C18H10Cl2O2S2 in P-1, #2, pressure: 2 GPa by TASK (remark: doubtful) → hole mass (harmonic mean over directions) 5.603 m_e
Mo2Mn3Al in Cmmm, #65 by PBEsol → volume 12.5 Å³ per atom
Zr2FeZn3 in P63/mmc, #194 by PBEsol → density of states within about 0.4 eV of the Fermi level 0.936 states/eV per atom, spin polarisation near the Fermi level -16.12 %, shear modulus (Hill average) 61.60 GPa, Young's modulus (Hill average) 158.8 GPa, elastic constant C11 187.0 GPa, elastic constant C12 97.62 GPa
NiB4 in R-3m, #166, biaxial ε∥ = -1.6%, (0001) plane by OFR2 → density of states within about 0.2 eV of the Fermi level 0.164 states/eV per atom, energy relative to the unstrained cell 4.963 meV/atom, mean in-plane stress, positive in tension -6.803 GPa
KIrTe2 in R-3m, #166 by LDA (VWN) → computed smallest direct gap 0.894 eV
SnGe2STe2 in P-3m1 by rSCAN → density of states within about 0.2 eV of the Fermi level 0.032 states/eV per atom
C5FeS5 in C2/c, #15 by rVV10 (remark: without LO-TO splitting) → highest zone-center phonon frequency 1370 cm⁻¹
K2PdH3Cl in Amm2 by LDA (remark: doubtful) → hole mass (harmonic mean over directions) 0.711 m_e